Simulation summary

When the Cl_Cu-O_i pair in Cu (copper) (Fm-3m) (supercell, N_sites = 108) is calculated with r2SCAN meta-GGA (remark: not checked against measurements; only an order of magnitude, with no vibrational entropy), the log₁₀ Keq for the pairing reaction X + Y ⇌ XY at 100 °C (dilute limit, concentrations normalized per host atom) is 8.0 and the log₁₀ Keq for the pairing reaction X + Y ⇌ XY at 400 °C (dilute limit, concentrations normalized per host atom) is 4.9.
When the Ti_Al-H_i pair in Al (aluminium) (Fm-3m) (supercell, N_sites = 108) is calculated with RPBE on rescaled r²SCAN geometries (remark: not checked against measurements; takes r2SCAN's k-mesh correction, which is too large for this functional; only an order of magnitude, with no vibrational entropy), the log₁₀ Keq for the pairing reaction X + Y ⇌ XY at 100 °C (dilute limit, concentrations normalized per host atom) is 4.0 and the log₁₀ Keq for the pairing reaction X + Y ⇌ XY at 400 °C (dilute limit, concentrations normalized per host atom) is 2.6.